aqueous Si-O scission with the HF/H3O⁺ pair as the etchant (Si(OSiH3)2(OH)-OH cluster for SiO2), 3 further explicit waters, etchant at 1 mol/L, its parts already together, associative path
functional: ωB97M-V/SMD//B3LYP-D4
remark: this method missed its lab check
Gibbs free energy of the reactant complex relative to the separated reactants at 25 °C: 23.9 kJ mol⁻¹
ΔG at 25 °C from the separated reactants to the first transition state (Si–F bond formation with hydrogen transfer): 66.5 kJ mol⁻¹
Gibbs free energy of the first intermediate (adduct) relative to the separated reactants at 25 °C: 47.7 kJ mol⁻¹
relative Gibbs energy of the adduct INT2 (25 °C, separated reactants as zero): 34.7 kJ mol⁻¹
ΔG(separated reactants → adduct IM3) at 25 °C: 38.0 kJ mol⁻¹
free energy ΔG of the fourth reaction intermediate referenced to infinitely separated reactants (adduct, 25 °C): 20.3 kJ mol⁻¹

Ge–Si bond cleavage in GeH2(SiH3)-SiH3 (a cluster model of SiGe) by F⁻ in aqueous solution, 3 further explicit waters, etchant at 1 mol/L, direct path with no adduct
functional: DLPNO-CCSD(T)/CBS//B3LYP-D4 plus ωB97M-V/SMD solvation
remark: this method missed its lab check
Gibbs free energy of the reactant complex relative to the separated reactants at 25 °C: 39.3 kJ mol⁻¹
Gibbs energy of the first transition state relative to the separated reactants (Ge-F forms, Ge-O forms and Ge-Si breaks, 25 °C): 184.2 kJ/mol
intermediate free energy referenced to the free reactants (bond broken, entering group bonded to the centre, 25 °C): 182.1 kJ mol⁻¹
G(TS2) − G(separated reactants) for H transfer at 25 °C: 187.1 kJ mol⁻¹
G_rel of the product complex (25 °C, reference: infinitely separated reactants): 72.9 kJ mol⁻¹

wet-etch step in which aqueous OH⁻ breaks the Si-Ge bond of the SiGe cluster model SiH(GeH3)F-GeH3, 3 further explicit waters, etchant at 1 mol/L, associative path
functional: PBE0-D3(BJ)/SMD//B3LYP-D4
remark: this method missed its lab check
Gibbs free energy of the reactant complex relative to the separated reactants at 25 °C: 41.1 kJ mol⁻¹
Gibbs free energy of the first intermediate (adduct) relative to the separated reactants at 25 °C: -18.5 kJ mol⁻¹
G_rel(TS2) at 25 °C (Si–Ge bond rupture, isolated reactants = 0): -7.6 kJ mol⁻¹
Gibbs energy of the 2nd intermediate with respect to the infinitely separated reactants at 25 °C (bond ruptured, new group attached to the centre): -13.0 kJ mol⁻¹
ΔG(TS3, H transfer) vs. separated reactants at 25 °C: -12.3 kJ mol⁻¹
G_rel of the product complex (25 °C, reference: infinitely separated reactants): -84.1 kJ mol⁻¹

H3O⁺-mediated Hf–O bond hydrolysis in Hf(OH)3–OHf(OH)3 (HfO2 cluster model) in aqueous solution, 3 further explicit waters, etchant at 1 mol/L, hydrolysis
functional: PBE0-D3(BJ)/SMD//B3LYP-D4
remark: this method missed its lab check; includes the metal's uptake of water; the metal may hold too few waters; forms with a further bridge, which can be much lower, were left out
Gibbs free energy of the reactant complex relative to the separated reactants at 25 °C: -105.8 kJ mol⁻¹
Gibbs free energy of activation for Hf–O bond cleavage at 25 °C relative to the separated reactants: -45.6 kJ mol⁻¹
G_rel of the product complex (25 °C, reference: infinitely separated reactants): -67.6 kJ mol⁻¹